Calculated properties

With GGA-PBEsol, we obtain for the Si-decorated Σ17 [001](530) symmetric tilt GB of bcc-W (boundary loaded with 1.14 solute atoms per nm²) (remark: the same calculation in r2SCAN missed its lab check) an E_seg at the most stable site (reference: most stable site in bulk W, negative = bound) of -1.03 eV.